r2SCAN predicts that the platinum indium phosphide Pt7InP2 (I4/mmm) has a lightness (L*) of 80, a CIE 1976 a* coordinate of -1, a color parameter b* of 3 and a colour coordinate C* (CIELAB) of 4.